| formula | system | method | remark | result |
|---|---|---|---|---|
| wurtzite gallium(III) nitride | Mn–Cd complex (MnGa–CdGa), charge +1, spin 1, about Cs symmetry, nucleus: Cd with 4 N at 2.15 to 2.28 Å, part of the defect, 3.24 Å from the atom with the most spin | DD-PBE0 on HSE06 geometries | the isotropic part lacks core polarization | isotropic hyperfine parameter a(¹¹¹Cd) -24.8 MHz; ¹¹¹Cd dipolar hyperfine constant A$_{dip}$ (A∥ = A$_{iso}$ + 2A_dip) -1.73 MHz |
| amorphous In$_{2}$O$_{3}$ | In atom (bonded to 6 O at 2.05 to 2.36 Å), no defects, quench #6 | LAK on r2SCAN geometries | such values missed their lab check, which had only other elements; a learned potential made the glass | ¹¹⁵In quadrupolar coupling constant C_Q 209 MHz |
| amorphous Ga$_{2}$O$_{3}$ | Ga atom (bonded to 4 O at 1.82 to 1.86 Å) (the higher in coupling of 2 such), no defects, quench #6 | r2SCAN with semicore states | such values missed their lab check; a learned potential made the glass | quadrupole interaction constant C_Q of the ⁷¹Ga nucleus -10.9 MHz |
| α-cristobalite SiO$_{2}$(101) with 4.9 × 10¹⁴ NH$_{2}$ cm⁻² | etch step (*O)3SiF + HF(g) + NH3(g) → (*O)2SiF2 + *OH + NH3(g) (HF breaking the Si-O back bond, with NH3 as the proton's relay), supercell cross-section 1.63 nm² | r2SCAN+rVV10 | this method missed its lab check on barriers; the surface is metastable, as it has a lower form | activation energy from the adsorbed state 0.81 eV; relative TS energy (separated reactants = 0) -0.46 eV; ΔE‡_rev (from an intermediate) 0.24 eV |
| ferroelectric orthorhombic hafnium dioxide | F–F complex (FO–FO), S = 1/2 center of charge +1 and roughly C1 symmetry, on one O site coordinated by 3 Hf at 2.10 Å on average and another by 3 Hf at 2.10 Å on average | PBEsol on HSE06 geometries | this charge is never the stable one; the electron may be partly the host's own | total spin-up minus spin-down population of the F atoms 0.07 electrons; total spin-up minus spin-down population of the Hf atoms 0.62 electrons; total spin-up minus spin-down population of the O atoms 0.31 electrons |
| anatase-phase TiO$_{2}$ with phosphorus substituting for 4 of the titanium atoms and 1 titanium vacancy in 12 formula units | lowest in energy of the arrangements tried, cell shape and volume relaxed, space group P1, parent anatase cell axes with a ≤ b | LDA | the same calculation in r2SCAN+rVV10 missed its lab check; the anatase cell is partly reconstructed | frequency of the soft mode polarized along a 344 cm-1; ω$_{soft}$ (E ∥ b) 326 cm-1; soft-mode frequency along the c axis 346 cm-1; soft-mode share of the a-axis lattice permittivity 0.11; ratio of the soft-mode dielectric strength to the ionic permittivity along b 0.11; fractional soft-mode contribution to ε$_{ion}$ along c 0.08 |
| reaction AlH2(N(CH3)2)* → AlH2* + N(CH3)2* on Al/Cu-terminated θ-CuAl2(101) | - | harmonic transition-state theory on r2SCAN+rVV10//rev-vdW-DF2 | the same calculation in rev-vdW-DF2 missed its lab check on barriers | log10(k$_{f}$/s⁻¹) at 200 °C 5.5; log10(k$_{f}$/s⁻¹) at 300 °C 6.9; log10(k$_{f}$/s⁻¹) at 400 °C 7.9; 300 °C reverse rate constant per site at unit coverages, log10(k/s⁻¹) 9.5; log10 of the reaction probability per incident gas molecule at 300 °C 0.0 |
| 2×1-reconstructed silicon (001) surface passivated with hydrogen | reaction CH3(g) + H* → CH4(g) (abstraction by a radical) at a surface Ge atom next to Ge, slab area 2.36 nm² per cell | RPBE//r2SCAN+rVV10 | not checked against measurements | adsorption energy E$_{ads}$ of the reactant (negative = exothermic) 0.12 eV; net energy change from isolated reactants to isolated products -1.63 eV; relative energy of the adsorbed product state before desorption (separated reactants = 0) -1.54 eV; gaseous product desorption energy -0.09 eV |